formula & space group & case & theory & result & expt. \\
\hline
In$_2$Ga$_2$Al$_2$AsSb$_5$ & P1 & - & r2SCAN & harmonic mean of the directional hole effective masses 0.109 m0; excess enthalpy over a mechanical mixture of C2 Ga$_4$Al$_2$AsSb$_5$ and C2 In$_4$Al$_2$AsSb$_5$ 9.569 meV atom⁻¹ & - \\
Mo$_2$RuSe$_4$ & P-1 & Mo-site Re (site 1 of 2), site fraction 1/8 & r²SCAN+D3(BJ)-ATM & computed largest eigenvalue gap in the neighborhood of the Fermi level 0.552 eV; computed gap between the highest occupied and lowest unoccupied levels 0.000 eV & undoped Mo2RuSe4 (Chevrel phase, R-3): band gap 1.3 eV \\